Calculated properties

tetragonal NbWO₅ in I4mm by PET-OMat-S (machine-learned potential) -> lowest zone-centre optic mode frequency (negative when imaginary) -300.3 cm⁻¹
WSeTe, atomically thin sheet, +2% biaxial strain in its plane by DFT (PBE) -> lowest zone-centre optic mode frequency (negative when imaginary) 134.6 cm⁻¹
CaF2-type CoSi₂, +2% biaxial strain in the (001) plane, other dimensions held by GFN1-xTB (tight binding) -> lowest zone-centre optic mode frequency (negative when imaginary) 259.3 cm⁻¹
orthorhombic SnGe₂SiO₈ in Pmmm by DFT (PBE) -> lowest zone-centre optic mode frequency (negative when imaginary) 107.5 cm⁻¹
PbHgI4 in P3m1 by PET-OMat-S+D3(BJ) (machine-learned potential) -> lowest zone-centre optic mode frequency (negative when imaginary) 14.28 cm⁻¹
cubic La₂RuSbO₆ in Fm3̄m by SevenNet-0 (machine-learned potential) -> lowest zone-centre optic mode frequency (negative when imaginary) -275.3 cm⁻¹
orthorhombic Al₈As₇Sb in Pmm2 by GFN1-xTB (tight binding) -> lowest zone-centre optic mode frequency (negative when imaginary) -29.05 cm⁻¹
hexagonal MoSSe in P6₃mc, +2.4% biaxial strain in the (0001) plane by GFN1-xTB (tight binding) (remark: doubtful: it relaxed to a cell whose proportions differ from the given one's by over 8%) -> lowest zone-centre optic mode frequency (negative when imaginary) 14.63 cm⁻¹
rhombohedral GaAlAsSb in R3m, +2% biaxial strain in the (10-10) plane by DFT (PBEsol) -> lowest zone-centre optic mode frequency (negative when imaginary) 55.20 cm⁻¹
WO3 in Pm-3m, +2% biaxial strain in the (110) plane, other dimensions held by DFT (PBE) -> lowest zone-centre optic mode frequency (negative when imaginary) -372.5 cm⁻¹
orthorhombic BaCaZr₂O₆ in Imm2 by DFT (PBE) -> lowest zone-centre optic mode frequency (negative when imaginary) -62.23 cm⁻¹, average electronic part of the relative permittivity 4.761, orientationally averaged refractive index in the long-wavelength limit 2.182
wurtzite GaAs in P63mc, -1.5% uniaxial strain along [11-20] by r2SCAN meta-GGA -> lowest zone-centre optic mode frequency (negative when imaginary) 59.56 cm⁻¹
monoclinic Cd₂SeSO₈ in Pm by SevenNet-0 (machine-learned potential) -> lowest zone-centre optic mode frequency (negative when imaginary) 58.31 cm⁻¹
tetragonal MgNbC₂ in P4/mmm by DFT (PBEsol) -> lowest zone-centre optic mode frequency (negative when imaginary) 82.01 cm⁻¹
CdZnSe2 in P3m1, at 4 GPa by PW91 -> lowest zone-centre optic mode frequency (negative when imaginary) 31.46 cm⁻¹
hexagonal SnGe in P6₃mc, +1.2% uniaxial strain along [0001] by GFN1-xTB (tight binding) -> lowest zone-centre optic mode frequency (negative when imaginary) 30.08 cm⁻¹
cubic Li₃Bi by DFT (PBE) -> lowest zone-centre optic mode frequency (negative when imaginary) 156.9 cm⁻¹
Ge9Si in I-4m2, +1.2% shear strain between [001] and [100] by GFN1-xTB (tight binding) -> lowest zone-centre optic mode frequency (negative when imaginary) 50.07 cm⁻¹
rock-salt AgCl in Fm-3m, +3% biaxial strain in the (110) plane by DFT (PBEsol) -> lowest zone-centre optic mode frequency (negative when imaginary) 73.44 cm⁻¹, average electronic part of the relative permittivity 5.431, orientationally averaged refractive index in the long-wavelength limit 2.330 [lab value: unstrained AgCl (NaCl type, Fm-3m): electronic permittivity = 4.01; unstrained AgCl (cubic, Fm-3m): refractive index = 2.071 (293 K)]
W2S3Se in P3m1 by PBE+D3(BJ) -> lowest zone-centre optic mode frequency (negative when imaginary) 29.08 cm⁻¹, average electronic part of the relative permittivity 12.07, orientationally averaged refractive index in the long-wavelength limit 3.474
ScInN2 in R-3m, -4.5% uniaxial strain along [0001], other dimensions held by MACE-MPA-0 (machine-learned potential) -> lowest zone-centre optic mode frequency (negative when imaginary) 125.8 cm⁻¹
tetragonal HfZrSn₂O₈ in P422 by PET-OMat-S (machine-learned potential) -> lowest zone-centre optic mode frequency (negative when imaginary) -54.27 cm⁻¹
marcasite-type FeP₂ in Pnnm, +4.5% biaxial strain in the (001) plane, other dimensions held by MACE-MPA-0 (machine-learned potential) -> lowest zone-centre optic mode frequency (negative when imaginary) 179.7 cm⁻¹
hcp Ti, -2.4% biaxial strain in the (0001) plane by GFN1-xTB (tight binding) -> lowest zone-centre optic mode frequency (negative when imaginary) 147.8 cm⁻¹
PbGeS4 in Cmmm by DFT (PBE) -> lowest zone-centre optic mode frequency (negative when imaginary) -120.3 cm⁻¹
tetragonal Ba₂HgZnO₄ in P4/mmm, -2% biaxial strain in the (001) plane by MACE-MPA-0 (machine-learned potential) -> lowest zone-centre optic mode frequency (negative when imaginary) 51.83 cm⁻¹
B2CoNi in P4/mmm by MACE-MPA-0 (machine-learned potential) -> lowest zone-centre optic mode frequency (negative when imaginary) 138.6 cm⁻¹
L12 YPt₃ by DFT (PBEsol) -> lowest zone-centre optic mode frequency (negative when imaginary) 122.9 cm⁻¹
Al2GaAs3 in I-4m2 by DFT-LDA -> lowest zone-centre optic mode frequency (negative when imaginary) 79.06 cm⁻¹
trigonal HfZrS₄ in P3̄m1, +1.5% biaxial strain in the (0001) plane by SevenNet-l3i5+D3(BJ) (machine-learned potential) -> lowest zone-centre optic mode frequency (negative when imaginary) 31.22 cm⁻¹
orthorhombic AgAu₂ in Immm, -1.5% biaxial strain in the (001) plane by DFT (PBEsol) -> lowest zone-centre optic mode frequency (negative when imaginary) 72.16 cm⁻¹
LaIr2 in Fd-3m by r2SCAN meta-GGA -> lowest zone-centre optic mode frequency (negative when imaginary) 58.76 cm⁻¹